Within LDA, the (100) surface of Al2PAs in Pca21 (10.2 Å film) is found to have an electron affinity of 4.38 eV. Within HSE06, barium magnesium silver silicide (BaMg<sub>2</sub>AgSi) in No. 107 is found to have a density of states within about 0.2 eV of the Fermi level of 0.376 states/eV per atom. The (110) facet of W-Mo-Co compound WMo<sub>2</sub>Co<sub>2</sub> in No. 107 (10.9 Å thick layer) was studied in PBEsol (remark: doubtful), where its surface energy equals 2.78 J/m2. Within r2SCAN, the point defect V<sub>In</sub><sup>×</sup> in Ba<sub>3</sub>ClInSe<sub>4</sub> in No. 140 (supercell of 36 atoms) is found to have a mean outward shift of the defect site's first shell of neighbours of -0.420 Å and a largest shift of a host atom of 0.762 Å. Within DD-r2SCANH, MoSCl3 in P-1 is found to have a theoretical widest gap near the Fermi level of 2.918 eV, a theoretical gap between filled and empty levels of 2.918 eV and a largest spin moment on one atom of 0.908 μB. A two-dimensional crystal of GeP in No. 166 (N = 2 layers) was studied in HISS, where its ionization potential equals 5.85 eV. Within r2SCAN+rVV10, the (100) facet of Mn-Zn compound Mn<sub>2</sub>Zn<sub>5</sub> in No. 15 (11.7 Å thick layer) (remark: not the ground state) is found to have a magnetic moment of 1.05 μB/atom. Within HSE06+BSE, a sheet of PtPd3Se8 in C2/m (1 layer) is found to have a binding energy of the lowest direct exciton of 0.375 eV and an energy of the lowest bright exciton of 1.108 eV. Within r2SCAN+rVV10, cobalt nickel arsenide (CoNiAs) in No. 62 is found to have a volume of 11.9 Å³/atom. The (100) facet of ordered Sr<sub>3</sub>In<sub>0.5</sub>Al<sub>0.5</sub> in No. 139 (11.4 Å thick layer) was studied in PET-OMat-S (machine-learned potential), where its surface energy equals 0.32 J/m2. Within PBEsol, the point defect In<sub>Al</sub> in silver thallium aluminum sulfide (Ag<sub>2</sub>TlAlS<sub>4</sub>) in No. 82 (1 of 4 replaced) is found to have a substitution energy of 1.35 eV. Within DD-PBE0, the point defect V<sub>O</sub><sup>×</sup> in GaOPS<sub>3</sub> in No. 1 (supercell of 36 atoms) is found to have a theoretical widest gap near the Fermi level of 3.870 eV and a theoretical gap between filled and empty levels of 3.870 eV. manganese tin sulfide (MnSnS<sub>4</sub>) in No. 10 was studied in rVV10, where its magnetic moment equals 0.47 μB/atom. The (11-20) surface of CsNaPH in P3m1 (20.3 Å film) was studied in HSE06, where its theoretical band gap equals 1.57 eV. Within r2SCAN, the point defect La<sub>Ru</sub><sup>×</sup> in lanthanum ruthenium silver carbide (La<sub>2</sub>RuAgC) in No. 123 (30-atom supercell, elemental reference states) is found to have a formation energy of 3.37 eV. Within r2SCAN, Ti4Ag3Au5 in Imm2 is found to have a mean distance from Au to its 12 nearest neighbours of 2.928 Å.